DFT results

SiON wet-etch step in which HF and H3O⁺ jointly cleave the Si-N bond of the model cluster Si(OSiH3)(NH2)2-NHSiH3 in water, with 3 extra water molecules treated explicitly, 1 mol L⁻¹ preassembled etchant, via an associative pathway | r2SCAN-D4/SMD//B3LYP-D4 (remark: this method missed its lab check; probably overstates the barrier, as another protonated group would leave first; ωB97M-V's Si-N barriers are far below those from measured etch rates) | Gibbs free energy of activation ΔG‡ at 25 °C for the greatest climb from the reactants or any previously reached minimum: 23.8 kJ/mol | base-10 logarithm of the per-bond Eyring rate in s⁻¹ at 25 °C and a pre-associated etchant concentration of 1 mol L⁻¹: 8.6
InP (F-43m) with Te on 3.12% of the P sites (6.1×10²⁰ cm⁻³), periodic array of neutral dopants, at the undoped r2SCAN+rVV10 lattice, no spin-orbit coupling | HSE06 on r2SCAN geometries (remark: this method missed its lab check; the sampled k-points may miss some valleys) | Fermi level with the valence band maximum set to zero: 2.364 eV | blue shift of the absorption edge: 1.075 eV | optical m* for n-type carriers: 0.266 m_0 | unscreened plasma energy ħω_p: 1.78 eV